Simulation summary

At the r2SCAN with spin–orbit coupling level, Na$_{3}$CrH$_{7}$ in Cm shows a magnetocrystalline anisotropy K of 0.0065 MJ/m³ and a magnetocrystalline energy of 0.0045 meV per magnetic atom.
At the r2SCAN+rVV10 with HSE06 band edges level, P4/nmm Bi2OS2(001) on I-4 ZnAl2Se4(100) shows an E$_{v}$(Bi$_{2}$OS$_{2}$) - E$_{v}$(ZnAl$_{2}$Se$_{4}$) of 1.13 eV and an E$_{c}$(Bi$_{2}$OS$_{2}$) - E$_{c}$(ZnAl$_{2}$Se$_{4}$) of -1.44 eV.
At the r2SCAN with HSE06 band edges level, C on O's site in Ba8In8O19 in Cm (site 4b at 0.28 0.39 0.22) shows a transition level (+4/+3) above E$_{v}$ of 0.46 eV.
At the r2SCAN meta-GGA level, BaPt$_{4}$Ga$_{4}$ in P4$_{2}$/nmc shows a V$_{zz}$(Pt) of -23.8 ×10²¹ V/m² and an electric field gradient asymmetry η at the platinum nucleus of 0.41.
According to r2SCAN+U+rVV10 shifted to the HSE06 gap, CsMnSeBr6 in P1 has an α$_{dir}$(589 nm) of 11 per μm.
According to r2SCAN with spin–orbit coupling, Fe$_{8}$As in I4/mmm has a magnetocrystalline anisotropy K of -1.01 MJ/m³ and a magnetocrystalline energy of -0.086 meV per magnetic atom.
At the r2SCAN meta-GGA level, iron mercury thiocyanate (HgFe(SCN)$_{4}$) in I$\bar{4}$ shows a V$_{zz}$(C) of -3.56 ×10²¹ V/m² and an electric field gradient asymmetry η at the carbon nucleus of 0.14.
At the r2SCAN+rVV10 with HSE06 band edges level, Fm-3m MnO(100) on Fm-3m PbSe(100) (remark: this method missed its lab check) shows an E$_{c}$(MnO) - E$_{c}$(PbSe) of 2.37 eV.